We ran r2SCAN meta-GGA on a L10 MnPd(100) slab [P4/mmm] (half a layer of Mn termination above Pd) and found that its out-of-plane displacement of outer manganese atoms (positive away from the slab centre) is -0.10 Å.
When Si migration by the vacancy mechanism in YSi3 [I4/mmm] (path: the easiest that leads in all three directions) is calculated with r²SCAN on a learned potential's paths, the energy barrier for 3D migration is 1.59 eV.
When the (0001) surface of BaO [P63/mmc] (ending in BaO over BaO) is calculated with r²SCAN+rVV10, the out-of-plane displacement of outer barium atoms (positive away from the slab centre) is -0.02 Å and the out-of-plane displacement of outer oxygen atoms (positive away from the slab centre) is -0.17 Å.
When P on Si's site next to a vacancy of Si in β-Si3N4 [P63/m] is calculated with r2SCAN meta-GGA (remark: P_Si–v_Si can rearrange into a lower defect; v_Si(-4) may not be converged; v_Si can rearrange into a lower defect), the E_bind (positive means attraction) for (P_Si–V_Si)³⁻ from P_Si¹⁺ + V_Si⁴⁻ is 2.89 eV.
When H at an interstitial site in monoclinic Be2Ge2AsP3 [C2] (under the most favorable growth conditions for the defect) is calculated with r²SCAN with HSE06 band edges, the defect formation energy at the valence band maximum (q = +1) is 1.18 eV and the defect formation energy at the valence band maximum (q = -1) is 3.40 eV.
We ran HSE06 hybrid DFT on a native O interstitial in α-Ga4GeO8 and found that its ZPL position for electron capture by a center of charge +1 is 2.77 eV and its E_rel (e⁻ capture at q = +1) is 2.17 eV.
When Si on Ga's site in BaGa(BO3)F2 [P63/m] (in the growth that favours it most) is calculated with r²SCAN with HSE06 band edges, the defect formation energy at the valence band maximum (q = +1) is -3.69 eV, the defect formation energy at the valence band maximum (q = 0) is 2.48 eV and the defect formation energy at the valence band maximum (q = -1) is 8.82 eV.
We ran r2SCAN meta-GGA on the Sc–Al complex (Sc_Hf–Al_Zr) in monoclinic HfZrO4 [Pc] (long-range-ordered alloy) (remark: Al_Zr–Sc_Hf(+2) can rearrange into a lower defect; the host may rearrange around Al_Zr–Sc_Hf(+2); Al_Zr–Sc_Hf can rearrange into a lower defect) and found that its metastable (2+/1+) charge transition level above the VBM is 0.02 eV.
When the neutral Ti vacancy in hexagonal La3TiSb5 [P63/mcm] (under titanium-rich conditions) is calculated with r²SCAN+rVV10, the formation energy E_f is 2.63 eV.
When a cubic YNi4In(111) slab [F-43m] (In termination above Ni) is calculated with r2SCAN meta-GGA, the work function φ is 4.46 eV.
When the (0001) surface of BaCo2(AsO4)2 [R-3] (ending in half a plane of Ba over O, from the bulk band edges) is calculated with r²SCAN+U, the E_vac − E_VBM is 4.55 eV.
When a chemically disordered alloy of Cu2CdSnTe3Se [I-42m] is calculated with r²SCAN+rVV10, the enthalpy of mixing is 9.2 meV/atom, the interaction parameter of mixing Ω_mix is 0.098 eV per shared site, the calculated density is 6.02 g/cc and the unit-cell volume increase over the Vegard value is 0.0 %.
When H at an interstitial site in rhombohedral RhGeTe3 [R-3] (under the most favorable growth conditions for the defect) is calculated with r²SCAN+rVV10 with HSE06 band edges, the defect formation energy at the valence band maximum (q = +1) is 1.35 eV, the defect formation energy at the valence band maximum (q = 0) is 1.69 eV and the defect formation energy at the valence band maximum (q = -1) is 2.12 eV.
When C on O's site next to Lu on Hf's site in monoclinic HfO2 [P21/c] is calculated with r2SCAN meta-GGA (remark: the host may rearrange around C_O–Lu_Hf(+5); C_O–Lu_Hf(+5) may not be converged), the metastable (5+/4+) charge transition level above the VBM is 2.03 eV.
We ran r2SCAN meta-GGA on a dilute O atom occupying a N lattice site in antiperovskite Mn3SnN [Pm-3m] and found that its solution energy at the solubility limit is 1.08 eV and its volume change ΔV is 8.5 Å³ per solute atom.
We ran r2SCAN meta-GGA on a monoclinic Ca3Zn2Al4(20-1) slab [C2/m] (half a layer of Ca termination above Zn) and found that its surface energy per unit area is 0.97 J m⁻².
We ran r²SCAN with HSE06 band edges on Li at an interstitial site in rutile TiO2 [P42/mnm] (under the most favorable growth conditions for the defect) (remark: further charges may be stable) and found that its defect formation energy at the valence band maximum (q = +1) is -2.37 eV and its defect formation energy at the valence band maximum (q = 0) is 0.91 eV.
When an epsilon-InSe(0001) slab (Se termination above In, from the bulk band edges) is calculated with r²SCAN+rVV10, the E_vac − E_VBM is 5.50 eV.
We ran r²SCAN with HSE06 band edges on a N atom occupying an O lattice site in orthorhombic SiO2 [C2221] (4b position, fractional coordinates 0, 0.15, 0.25, optimal growth conditions for forming the defect) and found that its defect formation energy at the valence band maximum (q = +1) is 1.27 eV, its defect formation energy at the valence band maximum (q = 0) is 2.61 eV and its defect formation energy at the valence band maximum (q = -1) is 6.33 eV.
We ran r²SCAN+rVV10 with HSE06 band edges on an O atom occupying a Bi lattice site in trigonal CaMg2Bi2 [P-3m1] (under the most favorable growth conditions for the defect) and found that its defect formation energy at the valence band maximum (q = +1) is 2.11 eV, its defect formation energy at the valence band maximum (q = 0) is 2.64 eV and its defect formation energy at the valence band maximum (q = -1) is 3.47 eV.
When the vacancy–Ti complex (V_O–Ti_In) in bixbyite In2O3 [Ia-3] is calculated with HSE06 hybrid DFT (remark: shallow levels aren't counted), the highest thermodynamically stable charge state is 3 e and the most negative stable charge state is 1 e.
We ran r2SCAN meta-GGA on a cubic MnCu4Sn(110) slab [F-43m] (2 Cu termination above MnCu2Sn) and found that its work function φ is 4.17 eV.
We ran r2SCAN meta-GGA on a small hole polaron in monoclinic Ag2Ga2TeS3 [C2] (remark: no self-trapped carrier was found) and found that its energy gain of the trapped state over the delocalized state is 0.00 eV.
We ran r²SCAN+rVV10 on a monoclinic ReOF4(100) slab [C2/c] (half a layer of F termination above F, 2 F, Re, OF, Re and OF) and found that its surface energy per unit area is 0.14 J m⁻².